DFT results

Mo2C(110)/Ga(010) interface by r²SCAN+rVV10 (remark: this method failed its lab check) -> work of separation 3.49 J m-2, min(W_sep, 2γ_metal) 2.64 J m-2, θ_c 0 °
S-terminated Ti2SC(0001)/Sn(100) interface by r²SCAN+rVV10 -> work of separation 1.05 J m-2, min(W_sep, 2γ_metal) 1.05 J m-2, θ_c 39 °, interlayer distance at the interface 2.64 Å
Sb2Se3(100) (Pnma) on a TiO2(112) (I41/amd) substrate by r²SCAN+rVV10 -> work of separation 0.25 J m-2, shortest interatomic distance across the interface 2.78 Å, interface dipole Δ -0.60 eV
BiOCl(001)/Fe(110) interface by r²SCAN+rVV10 (remark: this method failed a lab check: a work of adhesion's change between two substrates) -> work of separation 0.66 J m-2, min(W_sep, 2γ_metal) 0.66 J m-2, θ_c 140 °
GdNbO4(110) (C2/c) on an AlGaN2(010) (Pmc21) [wurtzite (10-10)] substrate by r²SCAN+rVV10 -> work of separation 1.47 J m-2, shortest interatomic distance across the interface 1.89 Å, interface dipole Δ -1.88 eV
R-3m Sb2Te3(0001) on I-42m Zr3GeO8(001) by r²SCAN+rVV10 -> work of separation 0.34 J m-2, shortest interatomic distance across the interface 3.25 Å, interface dipole Δ -0.19 eV
Pt2Si(100) (I4/mmm) on a Cu6Sn5(100) (C2/c) substrate by r²SCAN+rVV10 -> work of separation 2.29 J m-2, shortest interatomic distance across the interface 2.40 Å, work function of Pt2Si minus that of Cu6Sn5 0.71 eV
Nb3Pt(111) (Pm-3n) on a BN(0001) (P63/mmc) substrate by r²SCAN+rVV10 (remark: this method failed a lab check: work of separation) -> work of separation 0.69 J m-2
Bi2Se3(0001) (R-3m) on a Zr3GeO8(001) (I-42m) substrate by r²SCAN+rVV10 -> work of separation 0.33 J m-2, shortest interatomic distance across the interface 3.09 Å, interface dipole Δ -0.46 eV
F-43m BAs(110) on P21/c La2SiO5(010) by r²SCAN+rVV10 -> work of separation 0.58 J m-2, shortest interatomic distance across the interface 1.41 Å, interface dipole Δ 0.83 eV
Fm-3m ScAs(100) on P-6m2 NbN(10-10) by r²SCAN+rVV10 -> work of separation 1.02 J m-2, shortest interatomic distance across the interface 1.94 Å, work function of ScAs minus that of NbN -1.27 eV
Pm-3m NiAl(110) on I-42d AgGaTe2(110) by r²SCAN+rVV10 (remark: this method failed a lab check: work of separation) -> work of separation 1.24 J m-2
Ta3B2(100) (P4/mbm) on a PdCoO2(01-12) (R-3m) substrate by r²SCAN+rVV10 -> work of separation 4.02 J m-2, shortest interatomic distance across the interface 2.03 Å, work function of Ta3B2 minus that of PdCoO2 -0.80 eV
Ir(111) (Fm-3m) on a RuO2(101) (P42/mnm) substrate by r²SCAN+rVV10 -> work of separation 2.57 J m-2, shortest interatomic distance across the interface 1.98 Å, work function of Ir minus that of RuO2 0.29 eV
P63/mmc WS2(0001) on Pnma GdGaO3(110) by r²SCAN+rVV10 -> work of separation 0.44 J m-2, shortest interatomic distance across the interface 2.86 Å, interface dipole Δ -0.20 eV
Ge(100) (Fd-3m) on a RbN3(001) (I4/mcm) substrate by r²SCAN+rVV10 -> work of separation 0.60 J m-2, shortest interatomic distance across the interface 2.06 Å, interface dipole Δ 0.69 eV